Calculated properties

ordered Na0.25Li0.75Br [#221] / PW91 / electron band mass 0.34 mₑ
InBN2 [#115] / AM05 / electron band mass 0.17 mₑ
sphalerite ZnSe, uniaxially strained by +2% along [001] / WC / electron band mass 0.09 mₑ [measured: unstrained ZnSe (zincblende, F-43m): electron mass = 0.14 m_e]
barium indium vanadium oxide (Ba2InVO6) [#225] / DFT (PBEsol) / electron band mass 2.03 mₑ
2H-SnS2, (0001) in-plane biaxial strain of +1% / LDA (VWN) / electron band mass 0.36 mₑ
AlGa2P2N [#119] / DFT (r2SCAN) / electron band mass 0.20 mₑ
rock-salt BaS [Fm-3m], +1.5% biaxial strain in the (111) plane / DFT (r2SCAN) / electron band mass 0.45 mₑ
rock-salt MgO, +3% [001]/[110] shear strain / PBE+D3(BJ) / electron band mass 0.35 mₑ
B2NP [P3m1], +1.5% biaxial strain in the (0001) plane, other dimensions held / GFN1-xTB (tight binding) / electron band mass 0.62 mₑ
luzonite-type Ga0.75Al0.25As / GLLB-SC / electron band mass 0.07 mₑ
rhombohedral NbKO3, pressure: 6 GPa / optB88-vdW / electron band mass 0.57 mₑ
wurtzite ZnO [#186], (0001) in-plane biaxial strain of -1% / DFT (PBE) / electron band mass 0.13 mₑ [measured: unstrained ZnO (hexagonal, P63mc): electron mass = 0.27 m_e (300 K)]
K2PtCl6-type ZrRb2Cl6 / DFT (PBEsol) (remark: doubtful) / electron band mass 1.72 mₑ
stishovite (SiO2), pressure: 4 GPa / DFT (r2SCAN) / electron band mass 0.45 mₑ [measured: SiO2 (amorphous): electron mass = 0.5 m_e (film, tunnelling effective mass, thermally grown thin oxide, Fowler-Nordheim tunnelling)]
AlB2N2P [#156] / DFT (r2SCAN) / electron band mass 0.40 mₑ
rubidium lithium selenide (RbLiSe) [#129] / DFT (LDA) / electron band mass 0.25 mₑ
zinc-blende AlAs [#216] / WC / electron band mass 0.31 mₑ [measured: electron mass = 0.71 m_e (density-of-states, X minimum)]
MgGeN2 [#166] / DFT (PBEsol) / electron band mass 0.40 mₑ
cubic BAs [#216], (001) in-plane biaxial strain of -1.5% / DFT (LDA) / electron band mass 0.29 mₑ
Na3As-type Li3P, +2% (11-20) biaxial strain, out-of-plane dimension fixed / DFT (r2SCAN) / electron band mass 0.32 mₑ
Ca2ZnN2 [I4/mmm] / PBE+D3(BJ) / electron band mass 1.20 mₑ
potassium telluride (K2Te) [#225] / DFT (r2SCAN) / electron band mass 0.32 mₑ
GaAlSb2 [P-4m2], +1.2% biaxial strain in the (001) plane / PBEsol+D3(BJ) / electron band mass 0.11 mₑ
rock-salt NaCl [Fm-3m], at 8 GPa / SCAN / electron band mass 0.39 mₑ
MgAl2O4 spinel [Fd-3m], -3% uniaxial strain along [001] / LAK / electron band mass 0.39 mₑ
AlBNAs [#160] / SCAN / electron band mass 0.35 mₑ
ordered In0.25Al0.75P [#160], using the InAl3As4 cell parameters / DFT (LDA) (remark: doubtful) / electron band mass 0.34 mₑ
rubidium mercury oxide (Rb2HgO2) [#139], using the Cs2HgO2 cell parameters / GLLB-SC / electron band mass 0.92 mₑ
KBiS2 [R-3m] / DFT (PBE) / electron band mass 0.25 mₑ
ordered In0.75Al0.25N [#166] / DFT (r2SCAN) / electron band mass 0.14 mₑ
zinc-blende AlP [F-43m] / DFT (PBE) / electron band mass 0.33 mₑ
ordered Ge0.5Si0.5C [#160], (0001) in-plane biaxial strain of +1.6% / DFT (PBEsol) / electron band mass 0.31 mₑ